Computed values

## triclinic Al7Ni2Co5 (space group No. 2)
r2SCAN meta-GGA results
cell parameter a: 4.027 Å
unit-cell edge length b: 6.364 Å
cell parameter along the c axis: 6.977 Å

## tetragonal Ga2AuPtLa (space group No. 129)
r2SCAN meta-GGA results
cell parameter a: 4.425 Å
cell parameter along the c axis: 10.32 Å
crystal density: 11.02 g/cc
average nearest-neighbor distance ⟨dNN⟩: 2.688 Å
separation of the closest pair of atoms: 2.462 Å